Simulation summary

reaction C2H5* → CH3* + CH2* on Al/Cu-terminated θ-CuAl2(101)
functional: rev-vdW-DF2
C–C distance at the transition state (breaking bond): 2.40 Å
absolute value of the transition-state imaginary frequency, frozen slab: 357 cm-1
q_Bader(ads) at the TS: -0.99 e
ZPE(TS) − ZPE(reactant state): -0.14 eV

CC(O)CCO* dissociation into CC(C)O* and CO* on Ir(100)
functional: rev-vdW-DF2
C–C distance at the transition state (breaking bond): 1.90 Å
absolute value of the transition-state imaginary frequency, frozen slab: 521 cm-1
q_Bader(ads) at the TS: -0.77 e
ZPE(TS) − ZPE(reactant state): -0.05 eV